When hexagonal diamond Si (P63/mmc) (+2.4% biaxial strain in the (0001) plane) is calculated with DFT-PBEsol, the strain normal to the (0001) plane is -0.787 %.

When paraelectric lithium niobate ((0001)-plane biaxial strain: -3%) is calculated with DFT (LDA), the strain normal to the (0001) plane is 2.591 %.

When MoSeTe (P3m1) (-0.75% biaxial strain in the (0001) plane) is calculated with rev-vdW-DF2, the strain normal to the (0001) plane is 0.375 %.

We ran DFT-PBE on ZnSiN2 (zinc silicon nitride) (R3m, No. 160) ((0001)-plane biaxial strain: +1.6%) and found that its strain normal to the (0001) plane is -0.757 %.

When Co2PtCu4 (R3m) (-3.6% biaxial strain in the (0001) plane) is calculated with DFT-PBEsol, the strain normal to the (0001) plane is 2.790 %.

When ordered W0.5Mo0.5N (P3m1, No. 156) ((0001)-plane biaxial strain: -1.5%) is calculated with DFT-PBEsol, the strain normal to the (0001) plane is 1.020 %.

We ran DFT-PBEsol on GeSi4C5 (P3m1) (-0.5% biaxial strain in the (0001) plane) and found that its strain normal to the (0001) plane is 0.101 %.

We ran rev-vdW-DF2 on Cr1 S2 Se2 Ta1 (P3m1, No. 156) ((0001)-plane biaxial strain: +1.5%) and found that its strain normal to the (0001) plane is -0.701 %.

When MgSiO3 (R3c) (+2.4% biaxial strain in the (0001) plane) is calculated with DFT-PBE, the strain normal to the (0001) plane is -1.248 %.

When I4 Pb1 Sn1 (R-3m, No. 166) ((0001)-plane biaxial strain: +1%) is calculated with rev-vdW-DF2, the strain normal to the (0001) plane is -0.921 %.

We ran DFT-PBEsol on Mn3 Sn1 (P6_3/mmc, No. 194) ((0001)-plane biaxial strain: -0.8%) and found that its strain normal to the (0001) plane is 0.448 %.

We ran DFT-PBEsol on MnS (manganese sulfide) (R-3m, No. 166) ((0001)-plane biaxial strain: +1.2%) and found that its strain normal to the (0001) plane is -1.109 %.

When Ge1 Pb1 Rh6 (P-6m2, No. 187) ((0001)-plane biaxial strain: +1.2%) is calculated with DFT-PBE, the strain normal to the (0001) plane is -0.953 %.

We ran DFT-PBEsol on Bi2 Ca1 Mg2 (P-3m1, No. 164) ((0001)-plane biaxial strain: +0.5%) and found that its strain normal to the (0001) plane is -0.341 %.

We ran DFT-PBEsol on C2 Ge1 Si2 Sn1 (P3m1, No. 156) ((0001)-plane biaxial strain: +0.75%) and found that its strain normal to the (0001) plane is -0.276 %.

When 2H-copper gallium oxide (P6_3/mmc, No. 194) ((0001)-plane biaxial strain: +0.8%) is calculated with DFT-PBE, the strain normal to the (0001) plane is -0.323 %.

We ran DFT-PBEsol on RuRhCo2 (P3m1) (-0.75% biaxial strain in the (0001) plane) and found that its strain normal to the (0001) plane is 0.521 %.

We ran DFT-PBEsol on Ca1 Mg14 Nb1 (P-6m2, No. 187) ((0001)-plane biaxial strain: +1.6%) and found that its strain normal to the (0001) plane is -0.607 %.

When 2H-AgGaO2 (P63/mmc) (-1.2% biaxial strain in the (0001) plane) is calculated with DFT-PBE, the strain normal to the (0001) plane is 0.428 %.

We ran DFT-PBEsol on Al2 Mg3 O6 (R3m, No. 160) ((0001)-plane biaxial strain: +0.8%) and found that its strain normal to the (0001) plane is -0.570 %.

We ran rev-vdW-DF2 on GeBiSb3Te7 (P3m1) (+1% biaxial strain in the (0001) plane) and found that its strain normal to the (0001) plane is -1.083 %.

We ran PBE+D3(BJ) on S6 Sn2 Ti1 (P-3m1, No. 164) ((0001)-plane biaxial strain: +1.2%) and found that its strain normal to the (0001) plane is -0.880 %.

When InAlPAs (R3m) (+2% biaxial strain in the (0001) plane) is calculated with DFT-PBEsol, the strain normal to the (0001) plane is -1.124 %.

We ran rVV10 on Ga1 Ge2 Sc1 Te5 (P3m1, No. 156) ((0001)-plane biaxial strain: +2%) and found that its strain normal to the (0001) plane is -2.566 %.